Calculated properties

Task: estimate the r²SCAN result for the (001) surface of LaOBr (P4/nmm) (ending in Br over La).
Answer: outer atoms move out from slab middle (Br) 0.07 Å

Q: What does r²SCAN give for the (111) surface plane of Mg$_2$Ge$_3$O$_8$ (C2/m, #12) (O termination above GeO)?
A: The outer atoms move out from slab middle (O) is -0.05 Å.